Calculated properties

formula  symmetry  method  remark  result
LiH2N  Fddd  DFT (PBEsol)  -  ⟨ε∞⟩ 2.822; n∞ (orientational average) 1.680
Mg3Cd2Be2ZnS8  P2, No. 3  DFT (PBE)  doubtful: it includes the strain energy of another functional's geometry  mixing energy relative to Mg3Cd2Zn3S8 and Mg3Cd2Be3S8 in the Cmm2 structure -7.285 meV atom⁻¹